Simulation summary

| Formula | Symmetry | Method | Highest zone-centre vibration of the computed cell [cm⁻¹] |
|---|---|---|---|
| rhombohedral yttrium scandate (YScO3) | R3c, rhombohedral | r²SCAN | 649.1 |
| tetragonal PbCl2F | I4/mmm, tetragonal | vdW-DF | 373.5 |
| orthorhombic BaLaCuS2Te | Cmcm, orthorhombic | HSE | 262.9 |
| BaSrCa2Sb2 | I4mm | vdW-DF2 | 204.4 |